Calculated properties

freestanding HfO2 membrane with (101) faces and 8 cation layers, derived from the polar oIII polymorph (Pca2_1), polar axis along c, 1 H2O adsorbed on each surface and 1 H⁺ transferred from the positive to the negative surface per 36 Å² cell / r2SCAN+rVV10 (remark: not checked against measurements; sensitive to the arrangement of H) / vacuum level at the polarization's positive face minus that at its negative face -0.26 eV / change in ionisation energy from the bare film (from the bulk band edge, mean of both faces) -0.28 eV